DFT results

DFT (r2SCAN) gives Sr2CuCoO4 (space group Pmmm) a computed electronic band gap of 0.3 eV.